Simulation summary

With r²SCAN, we obtain for SrPt(PO4)2 (space group C2/c) an αh of 5.79 and a ⟨ħω_LO⟩ of 57 meV.
Calculations on SrBi4Si3O13 (space group P6_3) with r²SCAN yield an ε_inf of 4.23, an ε_ion of 20.7, a refraction index of 2.06, a linear birefringence of 0.060, a reflectance in the transparent region below the gap of 0.120 and an αel of 36.2 Å³ per formula unit.
Calculations on free carriers (electrons) in BaBe2(BO3)2 (space group Fddd) with HSE06+SOC yield a S at carrier concentration 1e+18 cm⁻³ and T = 300 K of -410 μV/K, a S at carrier concentration 1e+19 cm⁻³ and T = 300 K of -218 μV/K, a S at carrier concentration 1e+20 cm⁻³ and T = 300 K of -75 μV/K and a S at carrier concentration 1e+21 cm⁻³ and T = 300 K of -44 μV/K.
Calculations on double perovskite Sr2CaTeO6 with r²SCAN yield an electron–LO-phonon coupling constant αe of 2.48, a conduction-band polaron binding energy of 147 meV, a polaron effective mass m*p (electron) of 0.87 mₑ and a ⟨ħω_LO⟩ of 57 meV.